Calculated properties

When orthorhombic Ba2ZnO3 (Immm) (+1% strain applied along the [100] axis) is calculated with HSE06, the CBM effective mass is 0.62 m_0. When tetragonal LaSbO4 (I41/a) is calculated with r²SCAN, the computed Eg (direct) is 3.424 eV. When triclinic Ge4RuP4 (P1) is calculated with AM05 (remark: doubtful: it includes the strain energy of another functional's geometry), the formation enthalpy is -0.25 eV/atom. When wurtzite ZnS (P63mc) (started as wurtzite) is calculated with TM, the total-energy difference E − E_P63mc is 0.59 meV per atom. We ran PBEsol on monoclinic ordered In0.625Ga0.125Al0.25Sb (Cm) (+2% (001) biaxial strain) and found that its DOS within ~0.4 eV of EF is 0.395 states/eV per atom and its average in-plane stress (σxx + σyy)/2 (tensile > 0) is 1.149 GPa. We ran PBEsol on rhombohedral BaNiS2O8 (R-3) (with the lattice vectors of BaNiSe2O8) and found that its magnetic moment per atom is 0.17 μB/atom. When orthorhombic Ge5CdSe4Te2 (Pmm2) is calculated with r²SCAN, the DOS within ~0.4 eV of EF is 0.323 states/eV per atom. We ran HSE06 on CoPtCuAl3 (Pmm2) and found that its magnetic moment per atom is 0.34 μB/atom.